Simulation summary

crystal & system & method & remark & relative energy of the initial state (zero: separated neutral dangling bond and HF gas molecule) [eV] & transition-state energy relative to the isolated neutral dangling bond and gas-phase HF [eV] \\
\hline
Ge dangling bond bonded to two Si atoms and one Ge atom near the interface between SiO2 and fully relaxed Si0.25Ge0.75(001) & 0.9 Å into the Si0.25Ge0.75 from interface 1, total charge 0, reaction: Ge• + HF → Ge-F + H & r2SCAN meta-GGA & one path at one site in one model; the released atom ends up bonded, not free; an end point may not be fully relaxed; not checked against measurements & -0.23 & 0.96 \\